crystal & symmetry & theory & remark & energy of formation [eV per atom] \\
\hline
AlIn3S6 & R3 & revPBE & doubtful: it includes the strain energy of another functional's geometry & -0.55 \\
AlGaS$_3$ & Cc, #9 & r2SCAN+rVV10 & doubtful: it includes the strain energy of another functional's geometry & -1.08 \\